Simulation summary

HSE06 predicts that a 2D form of trigonal PtS2 in P-3m1, no. 164 (3 layers) has an EA of 4.74 eV.
PBEsol predicts that substitutional zirconium on the barium site in monoclinic BaN2 in C2/c, no. 15 (12.5% Zr) has a N(E) within ~0.4 eV of E_F of 0.508 states/eV per atom.
PBEsol predicts that the (11-20) facet of high-pressure rhombohedral KO3Cl (8.6 Å film) has an ionisation energy of 6.45 eV.
HSE06 predicts that a 2D form of trigonal MgAl2H8 in P-3m1, no. 164 (1 layer) has an ionisation energy of 8.71 eV.
PBEsol gives the (100) facet of tetragonal ordered Ga0.8Al0.2As in I-4, no. 82 (9.0 Å film) a mean nearest-neighbor separation of 2.506 Å, a slab thickness between the outermost nuclei of 7.847 Å and a shortest interatomic distance d_min of 2.451 Å.
r2SCAN gives substitutional molybdenum on the vanadium site in cubic VC (1 in 16) a lattice constant a of 4.164 Å, an average nearest-neighbor distance at the 6-coordinate dopant site of 2.122 Å and a relative change in volume per atom of 1.152 %.
LDA predicts that the (010) facet of MnP-type PtSi (3.6 Å film) (remark: doubtful: it includes the strain energy of another functional's geometry) has a surface energy of 1.44 J/m^2.
SevenNet-0 (machine-learned potential) gives a neutral oxygen vacancy (site 2 of 6) in monoclinic ordered In0.5Ga0.5AlO3 in Cm, no. 8 (30-atom cell, from the pure elements) (remark: doubtful: it relaxed to a cell whose proportions differ from the given one's by over 8%) a formation energy of 6.42 eV.